Crystal & Symmetry & Case & Method & Remark & Result \\
\hline
hexagonal lanthanum(III) oxide & P-3m1 & cobalt substituting for lanthanum, net spin 2 μB at charge -2 and 1 μB at charge -3 & HISS & it has rearranged away from the named sites; a lower electronic state was found; such values missed their lab check & vertical absorption energy for exciting an electron from the defect at charge -3 to the conduction band 1.43 eV \\
zinc-blende ZnS & F-43m & sulfur vacancy defect, net spin 1 μB at charge -1 and 0 μB at charge -2 & r2SCAN meta-GGA & such energies were too low in their lab check & vertical absorption energy for exciting an electron from the defect at charge -2 to the conduction band 0.67 eV; classical (Franck-Condon) emission energy for radiative hole capture at charge -2 2.04 eV \\
wurtzite aluminium nitride & P6$_3$mc & aluminum interstitial, net spin 1 μB at charge 0 and 0 μB at charge -1, in a metastable form at charge -1 & HISS & such values missed their lab check & vertical absorption energy for exciting an electron from the defect at charge -1 to the conduction band 1.64 eV; classical (Franck-Condon) emission energy for radiative hole capture at charge -1 4.98 eV \\
bixbyite indium sesquioxide & - & tellurium substituting for oxygen, net spin 0 μB at charge +2 and 1 μB at charge +1 & HSE06 hybrid DFT & one charge is never the lowest (negative U); such energies were too low in their lab check & vertical absorption energy for exciting an electron from the defect at charge +1 to the conduction band 1.51 eV \\
rutile tin(IV) oxide & - & bismuth substituting for tin, net spin 1 μB at charge 0 and 0 μB at charge -1 & r2SCAN meta-GGA & such energies were too low in their lab check & vertical absorption energy for exciting an electron from the defect at charge -1 to the conduction band 0.72 eV; classical (Franck-Condon) emission energy for radiative hole capture at charge -1 1.06 eV \\
HfZrO4 & Pc & Ta on Hf's site next to interstitial H, net spin 0 μB at charge +2 and 1 μB at charge +1 & r2SCAN meta-GGA & one charge is never the lowest (negative U); the pair isn't bound at some charges; such energies were too low in their lab check & vertical absorption energy for exciting an electron from the defect at charge +1 to the conduction band 1.55 eV \\
anatase titanium(IV) oxide & - & nitrogen substituting for oxygen, net spin 0 μB at charge +1 and 1 μB at charge 0, in a metastable form at charge +1 & r2SCAN meta-GGA & one charge is never the lowest (negative U); a lower electronic state was found; the host also self-traps holes; such energies were too low in their lab check & vertical hole photoionization energy of the defect in charge state +1 0.78 eV \\
θ-Al2O3 & C2/m & Si on Al's site, on the Al site with 4 O neighbours at a mean 1.77 Å, net spin 0 μB at charge +1 and 1 μB at charge 0 & HSE06 hybrid DFT & one charge is never the lowest (negative U); such energies were too low in their lab check & vertical absorption energy for exciting an electron from the defect at charge 0 to the conduction band 2.96 eV; classical (Franck-Condon) emission energy for radiative hole capture at charge 0 3.61 eV \\
diamond cubic elemental silicon & - & interstitial nitrogen atom adjacent to an interstitial oxygen atom, net spin 0 μB at charge +1 and 1 μB at charge 0 & DD-r2SCAN & one charge is never the lowest (negative U); such values missed their lab check & vertical absorption energy for exciting an electron from the defect at charge 0 to the conduction band 0.92 eV; classical (Franck-Condon) emission energy for radiative hole capture at charge 0 0.23 eV \\
β-gallia & - & phosphorus substituting for oxygen, on the O site with 3 Ga neighbours at a mean 1.91 Å, net spin 0 μB at charge +3 and 1 μB at charge +2, in a metastable form at charge +3 & HSE06 hybrid DFT & it has rearranged away from the named sites; one charge is never the lowest (negative U); such energies were too low in their lab check & vertical absorption energy for exciting an electron from the defect at charge +2 to the conduction band 3.84 eV \\
β-trisilicon tetranitride & - & germanium substituting for silicon adjacent to phosphorus substituting for silicon, net spin 1 μB at charge -2 and 0 μB at charge -3 & r2SCAN meta-GGA & it has rearranged away from the named sites; one charge is never the lowest (negative U); the pair isn't bound at some charges; such energies were too low in their lab check & vertical absorption energy for exciting an electron from the defect at charge -3 to the conduction band 2.24 eV; classical (Franck-Condon) emission energy for radiative hole capture at charge -3 2.75 eV \\